Calculated properties

* Na solute at the CSL-matched Cu(111)‖Ru(0001) interface, one solute per 0.72 nm² of interface, lattice-matched at 13:12 surface cells with a 16.1° twist, mismatch strain of -2.7% and -2.7% taken up by Ru: r²SCAN (remark: not checked against measurements; an idealized interface, with no sites tried inside the Ru; the conductor would break within itself first) free-surface segregation energy of a substitutional solute in copper, segregated to the Cu fracture surface (negative if bound) -2.61 eV